Relaxed structures from a DFT study of these cases:
- bulk wurtzite AlN; stress-free
- bulk fcc Al; stress-free
- a shorted capacitor of wurtzite AlN (0001) between Al(111) electrodes; 8 cation planes thick, fcc Al strained to fit the film, abrupt single-domain model

They can include metastable forms, forms that only their symmetry keeps from distorting, and reference structures, such as a clean host or a free molecule. Many lattices were held, and may come from another functional. Learned potentials proposed many of the starting structures, and made any amorphous part.

A periodic stack of film and electrode (101 Al and 55 N atoms), relaxed in r2SCAN+rVV10 with its third lattice vector free:
156
Lattice="-1.5503 8.0558 0 -7.7517 2.6853 0 -1.0998 -1.0834 33.1077" pbc="T T T"
N -7.771 2.746 1.861
N -4.711 2.72 1.896
N -1.525 2.725 1.898
Al -3.119 3.641 1.882
N -6.218 5.436 1.871
N -3.122 5.481 1.897
N -7.768 8.115 1.87
N -4.674 8.117 1.87
Al -1.569 0.941 2.455
Al -6.235 3.649 2.455
Al -7.759 6.335 2.465
Al -4.682 6.333 2.465
Al -1.556 6.336 2.455
Al -6.219 8.999 2.465
N -1.574 0.964 4.358
N -6.21 3.643 4.358
N -7.781 6.336 4.363
N -4.671 6.312 4.364
N -1.572 6.318 4.358
N -6.205 9.018 4.364
Al -7.77 2.746 4.956
Al -4.655 2.754 4.951
Al -1.58 2.755 4.951
Al -6.227 5.429 4.96
Al -3.119 5.417 4.951
Al -7.767 8.125 4.96
Al -4.663 8.111 4.96
N -7.77 2.747 6.842
N -4.667 2.749 6.84
N -1.571 2.748 6.84
N -6.223 5.432 6.846
N -3.118 5.43 6.839
N -7.768 8.12 6.846
N -4.668 8.115 6.846
Al -1.568 0.954 7.446
Al -6.221 3.643 7.446
Al -3.119 3.642 7.444
Al -7.769 6.33 7.447
Al -4.672 6.326 7.446
Al -1.566 6.328 7.446
Al -6.217 9.011 7.446
N -1.569 0.958 9.331
N -6.22 3.641 9.331
N -3.12 3.642 9.329
N -7.771 6.327 9.332
N -4.669 6.327 9.33
N -9.322 9.012 9.33
N -6.22 9.014 9.331
Al -7.771 2.746 9.935
Al -4.669 2.747 9.936
Al -1.571 2.748 9.937
Al -6.219 5.432 9.936
Al -3.12 5.432 9.936
Al -7.771 8.119 9.935
Al -4.669 8.117 9.935
N -7.772 2.746 11.82
N -4.67 2.747 11.821
N -1.572 2.747 11.822
N -6.22 5.433 11.821
N -3.121 5.432 11.821
N -7.773 8.119 11.821
N -4.671 8.117 11.821
Al -1.571 0.957 12.425
Al -6.222 3.642 12.424
Al -3.122 3.644 12.43
Al -7.772 6.328 12.424
Al -4.67 6.327 12.429
Al -9.324 9.012 12.429
Al -6.221 9.013 12.427
N -1.57 0.957 14.309
N -6.224 3.642 14.308
N -3.123 3.646 14.316
N -7.772 6.327 14.306
N -4.668 6.328 14.316
N -9.324 9.01 14.316
N -6.221 9.013 14.313
Al -7.772 2.746 14.916
Al -4.675 2.749 14.916
Al -1.571 2.747 14.912
Al -6.223 5.433 14.911
Al -3.121 5.433 14.928
Al -7.772 8.114 14.915
Al -4.668 8.12 14.918
N -7.773 2.742 16.803
N -1.574 2.749 16.794
N -4.682 2.751 16.802
N -6.219 5.434 16.794
N -3.122 5.433 16.832
N -7.768 8.107 16.802
N -4.665 8.125 16.807
Al -4.672 0.958 17.422
Al -1.558 0.97 17.447
Al -6.237 3.65 17.445
Al -3.13 3.631 17.442
Al -7.772 6.31 17.445
Al -4.681 6.34 17.443
Al -9.307 9.006 17.449
Al -7.823 4.65 19.94
Al -7.306 1.934 20.029
Al -2.695 2.871 20.043
Al -5.265 3.771 20.043
Al -3.191 5.557 19.987
Al -5.752 6.469 20.015
Al -8.367 7.311 20.01
Al -2.112 0.192 20.056
Al -4.734 1.076 20.088
Al -7.301 6.161 22.34
Al -1.615 1.676 22.356
Al -4.193 2.581 22.4
Al -6.774 3.473 22.376
Al -2.148 4.372 22.37
Al -4.705 5.274 22.357
Al -2.642 7.045 22.408
Al -5.228 7.945 22.376
Al -7.825 8.847 22.377
Al -8.303 3.198 24.732
Al -6.23 4.971 24.696
Al -8.845 5.864 24.678
Al -4.193 6.768 24.738
Al -6.769 7.681 24.711
Al -3.16 1.4 24.769
Al -5.72 2.302 24.784
Al -3.659 4.07 24.778
Al -9.346 8.541 24.752
Al -7.313 6.158 26.844
Al -2.115 0.252 27.033
Al -7.268 1.96 27.033
Al -3.215 5.559 27.031
Al -4.754 0.957 27.222
Al -2.493 2.929 27.193
Al -5.355 3.89 27.201
Al -7.722 4.242 28.683
Al -5.442 6.734 28.676
Al -8.762 7.491 28.676
Al -2.677 7.042 29.167
Al -2.835 0.238 30.616
Al -6.932 2.527 30.615
Al -5.653 4.915 30.553
Al -2.889 4.917 30.611
Al -9.204 5.304 30.555
Al -7.09 8.2 30.553
Al -4.221 2.56 30.762
N -2.677 -0.132 32.512
N -7.323 2.568 32.513
N -5.785 5.248 32.484
N -2.661 5.24 32.51
N -8.858 5.255 32.488
N -7.317 7.914 32.483
N -4.219 2.558 32.858
Al -1.12 -1.022 33.031
Al -5.832 1.616 33.078
Al -2.596 1.634 33.08
Al -7.322 4.359 33.058
Al -4.23 4.426 33.08
Al -8.86 7.032 33.057
Al -5.777 7.027 33.057
